| Crystal | Space group | System | Method | Mean NN distance [angstrom] | Slab thickness d between the centres of the outermost atoms [angstrom] | Minimum interatomic distance [angstrom] |
|---|---|---|---|---|---|---|
| NiRhCaSi₂(100) slab | I4̄m2, no. 119 | film thickness 5.9 Å | DFT (r2SCAN) | 2.444 | 4.188 | 2.259 |
| AlGaInAs₃(112̄0) slab | P3m1, no. 156 | film thickness 10.3 Å | hybrid DFT (HSE06) | 2.471 | 9.105 | 2.416 |